{"compound": "a free-standing (001) film of 6 cation layers cut from polar orthorhombic (Pca21) Hf0.5Zr0.5O2", "system": "polar axis c, Hf and Zr in alternate planes, with 1 × (O replaced by N on the positive face and O replaced by F on the negative face) per 26 Å² cell", "method": "r2SCAN+rVV10", "remark": "not checked against measurements; the k-mesh can miss a band edge", "electron affinity (from the bulk band edge, polarization's positive face) [eV]": 3.51, "electron affinity (from the bulk band edge, polarization's negative face) [eV]": 3.06}
{"compound": "free-standing (001) slab of monoclinic (P21/c) ZrO2 with 6 cation layers", "system": "bare slab subjected to a biaxial strain of +3%", "method": "one-shot HSE06 on r2SCAN+rVV10 orbitals and geometries", "remark": "not checked against measurements; the k-mesh can miss a band edge", "electron affinity (from the bulk band edge, mean of both faces) [eV]": 2.90}
{"compound": "vacuum-separated HfO2 (001) slab containing 6 cation planes and constructed from the non-centrosymmetric orthorhombic structure (space group Pca2_1)", "system": "polar direction [001], 1×2 periodicity, OH⁻/H⁺ adsorbed on the positive/negative surface, 3 of each ion per 52 Å² cell", "method": "r2SCAN+rVV10", "remark": "not checked against measurements; sensitive to the arrangement of H; the k-mesh can miss a band edge", "electron affinity (from the bulk band edge, polarization's positive face) [eV]": 2.45, "electron affinity (from the bulk band edge, polarization's negative face) [eV]": 1.71}